Calculated properties

H/Ge(110) at a coverage of one H on every top-layer Ge atom, etch step (*Ge)(*GeH)2GeBr + H2O(g) → (*Ge)(*GeH)GeBr(OH) + *GeH2 (H2O breaking the Ge-Ge chain bond), computational cell spanning 1.36 nm² in the surface plane
functional: HSE06-D3(BJ)//r2SCAN+rVV10
remark: not checked against measurements
adsorption energy before reaction (negative if bound): -0.21 eV
reaction energy (from the separated reactants to the product): 1.43 eV

α-cristobalite SiO2(101) with 4.9 NH2 per nm², etch step (*O)3Si(NH2) + H2O(g) → (*O)3Si(OH) + NH3(g) (H2O replacing NH2), computational cell spanning 1.63 nm² in the surface plane
functional: HSE06-D3(BJ)//r2SCAN+rVV10 with a ωB97M-V cluster correction
remark: not checked against measurements; the surface is metastable, as it has a lower form
adsorption energy before reaction (negative if bound): -0.52 eV
reaction energy (from the separated reactants to the separated products): -0.33 eV
reaction energy (from the separated reactants to the adsorbed products, before desorption): -0.59 eV

H/Si(110) at a coverage of one H on every top-layer Si atom, etch step (*Si)(*SiH)SiBr2 + HBr(g) → (*SiH)SiBr3 + *SiH (HBr breaking the Si-Si back bond; once the site has reacted with 1 HBr), computational cell spanning 1.25 nm² in the surface plane
functional: HSE06-D3(BJ)//r2SCAN+rVV10
remark: not checked against measurements
adsorption energy before reaction (negative if bound): -0.31 eV
reaction energy (from the separated reactants to the product): -1.98 eV

Si0.5Ge0.5(100)-(2×1), with one F on each dimer atom, etch step F2(g) → F (on a further Ge and a further Si) + F (on the site's own Si), with the surface's Ge-Si parted (the first reaction of F2 near the Si-Ge dimer bond of (*Ge)2(*GeF)SiF), near the site: one Ge atom starts bonded to F at 1.74, Si at 2.40, Si at 2.41, Si at 2.46 Å, 1.22 nm² cell
functional: HSE06-D3(BJ)//r2SCAN+rVV10
remark: not checked against measurements; one random arrangement of the alloy
adsorption energy before reaction (negative if bound): 0.00 eV
reaction energy (from the separated reactants to the product): -6.61 eV

β-Si3N4(0001) slab with 6.0 NH2 and 6.0 NH surface sites per nm², reaction Si-N-H* + Ti(NMe2)4 → Si-N-Ti(NMe2)3* + HNMe2 (next cycle's ligand exchange; following N-H* + SiCl4 → N-SiCl3* + HCl and then N-SiCl3* + NH3 → N-SiCl2(NH2)* + HCl and then N-SiCl2(NH2)* + NH3 → N-SiCl(NH2)2* + HCl and then N-SiCl(NH2)2* + NH3 → N-Si(NH2)3* + HCl; the grafted Si is bonded to one NH of the surface), calculated in a cell of 1.50 square nanometers
functional: RPBE//r2SCAN+rVV10
remark: not checked against measurements
adsorption energy before reaction (negative if bound): 0.52 eV
reaction energy (from the separated reactants to the separated products): 0.37 eV
reaction energy (from the separated reactants to the adsorbed products, before desorption): 1.33 eV

clean AlN(11-20) surface, reaction SiH2Cl2(g) → SiH2Cl* + Cl* (dissociative adsorption; SiH2Cl goes to the N atom and Cl to the Al atom) at two bonded surface atoms (bare Al and bare N), calculated in a cell of 1.07 square nanometers
functional: HSE06-D3(BJ)//r2SCAN+rVV10
remark: not checked against measurements
adsorption energy before reaction (negative if bound): -2.85 eV
reaction energy (from the separated reactants to the product): -3.25 eV

unpassivated GaAs(110) surface, reaction N2H4 → NHNH2* + H* (dissociative adsorption), cell cross-section 1.35 nm² parallel to the surface
functional: rev-vdW-DF2//r2SCAN+rVV10
remark: not checked against measurements
adsorption energy before reaction (negative if bound): -1.23 eV
reaction energy (from the separated reactants to the product): -0.34 eV